Q: What does PW91 give for TaNbC2(110) (P4/mmm) (thickness t = 6.6 Å) (remark: doubtful)?
A: The mean density of states in a window of roughly ±0.2 eV centred on EF is 0.419 states/eV per atom.

Task: estimate the PBEsol result for ScCu2PS2(100) (I4/mmm) (thickness t = 7.3 Å).
Answer: mean density of states in a window of roughly ±0.2 eV centred on EF 0.741 states/eV per atom

Q: What does PBEsol give for CaBGeP (P4/nmm)?
A: The mean density of states in a window of roughly ±0.2 eV centred on EF is 0.273 states/eV per atom.

Q: What does LDA give for Si4CGe3(010) (Cm) (thickness t = 7.3 Å)?
A: The mean density of states in a window of roughly ±0.2 eV centred on EF is 0.204 states/eV per atom.